Simulation summary

According to DFT-HSE06, Sc6Ga2N [Fm-3m] (remark: doubtful: it includes the strain energy of another functional's geometry) has a formation energy from the elements of -0.8 eV/atom.

According to PET-OMat-S (machine-learned potential), Ge3Si3C2 [Pmm2] has a formation energy from the elements of 0.4 eV/atom.

According to DFT-PBEsol, CaTa2O6 [P-31m] has a formation energy from the elements of -3.1 eV/atom.

At the DFT-HSE06 level, Rb6ICl5 [P-62m] shows a formation energy from the elements of -2.0 eV/atom.

According to WC, Mg2Zn3CdO6 [P1] has a formation energy from the elements of -1.8 eV/atom.

At the DFT-PBEsol level, CuAgGeS2Te [Cm] shows a formation energy from the elements of -0.2 eV/atom.

According to r2SCAN+SOC, the lanthanum molybdenum gallium carbide LaMo2Ga2C [P4/mmm] has a formation energy from the elements of -0.4 eV/atom.

Measurements on SrHfO3 (monoclinic) find a formation enthalpy of -1783.6 kJ/mol (298 K). At the LAK level, the strontium hafnium oxide SrHfO3 [Cmcm] (remark: doubtful: it includes the strain energy of another functional's geometry) shows a formation energy from the elements of -3.7 eV/atom.

According to DFT-HSE06, CaYSeS [R3m] has a formation energy from the elements of -2.1 eV/atom.

According to DFT-HSE06, YLiSSe [Cmm2] has a formation energy from the elements of -2.0 eV/atom.

According to rev-vdW-DF2, Pt2Pd2Te6SeS [Cm] has a formation energy from the elements of -0.3 eV/atom.

At the MACE-MPA-0 (machine-learned potential) level, TaW7 [P4/mmm] shows a formation energy from the elements of -0.1 eV/atom.

At the DFT (LDA) level, MgHgTe2 [Pmn21] shows a formation energy from the elements of -0.4 eV/atom.

At the r2SCAN+D3(BJ)-ATM level, the lithium copper gallium sulfide LiCuGa2S4 [I-42m] shows a formation energy from the elements of -1.0 eV/atom.

According to DFT (LDA), B7NP6 [I-4m2] (remark: doubtful: it includes the strain energy of another functional's geometry) has a formation energy from the elements of -0.4 eV/atom.

According to mBEEF, intermetallic FeIr7 [Fm-3m] (remark: not the ground state) has a formation energy from the elements of -0.1 eV/atom.